Calculated properties

[DFT (PBEsol)] Co3Ni2Al5, (101) film, about 11 Å thick ({510} on the underlying cubic axes): magnetization M = 0.1 Bohr magnetons per atom
[DFT (PBEsol)] Ca3CoMnO6 (space group R-3c): magnetization M = 0.5 Bohr magnetons per atom
[mBEEF] Nb2CrRu(110) surface (space group P4/mmm), t_film = 6.6 Å: magnetization M = 0.4 Bohr magnetons per atom
[DFT (PBEsol)] YMoO3(100) surface (space group Pnma), t_film = 11.8 Å (remark: not the ground state): magnetization M = 0.0 Bohr magnetons per atom